Calculated properties

Task: estimate the PBEsol result for CsRbZn2Br6 (space group P-6m2).
Answer: shear modulus (Hill average) 4.74 GPa, Young's modulus (Hill average) 12.95 GPa, highest zone-centre vibration of the computed cell 197.4 cm⁻¹, energy of mixing from CsZnBr3 and RbZnBr3 in the P63/mmc structure 0.747 meV/atom and Poisson's ratio (Hill average) 0.366